| compound | case | theory | remark | isotropic ²⁹Si hyperfine coupling a [MHz] | axial ²⁹Si hyperfine coupling b (A∥ = a + 2b) [MHz] |
|---|---|---|---|---|---|
| elemental silicon-I | molybdenum in an interstitial position, charge +1, spin 1/2, about C3v symmetry, nucleus: Si with 4 Si at 2.34 to 2.46 Å and 1 Mo at 2.44 Å, 2.44 Å from the atom with the most spin, mean of 3 alike | r2SCAN on HSE06 geometries | sensitive to the k-mesh; the isotropic part lacks core polarization | 4.59 | -1.46 |